crystal & case & functional & remark & result \\
\hline
O vacancy with added S near the amorphous SiO$_{2}$/amorphous InGaZnO$_{4}$ interface & 6.4 Å into the amorphous InGaZnO4 from interface 1 & TASK & one site in one model; a metastable level in HSE06; the glass itself may hold the carrier; the passivant doesn't stay bonded at the defect; includes a wider rearrangement of the stack; an unsure charge correction; the same calculation in HSE06 missed its lab check & Fermi level above the amorphous InGaZnO$_{4}$ VBM at which charge states +6 and +5 have equal formation energy 1.96 eV \\
O vacancy with added H near the amorphous HfO$_{2}$/amorphous InGaZnO$_{4}$ interface & 6.3 Å into the amorphous InGaZnO4 from interface 1 & HISS & one site in one model; a metastable level in HSE06; the passivant doesn't stay bonded at the defect; includes a wider rearrangement of the stack; its depth differs with its charge; the same calculation in HSE06 missed its lab check & Fermi level above the amorphous InGaZnO$_{4}$ VBM at which charge states +2 and +1 have equal formation energy 2.24 eV \\
vacant O site with 2 N occupying 2 adjacent O sites, near the amorphous Al$_{2}$O$_{3}$/amorphous InGaZnO$_{4}$ interface & 0.6 Å into the amorphous Al2O3 from interface 1 & TASK & one site in one model; one charge is only metastable; involves a charge at which two N have bonded as N2 or its anion; the defect moves or rebonds away from this site; includes a wider rearrangement of the stack; an unsure charge correction; the same calculation in HSE06 missed its lab check & Fermi level above the amorphous InGaZnO$_{4}$ VBM at which charge states +6 and +5 have equal formation energy 4.42 eV \\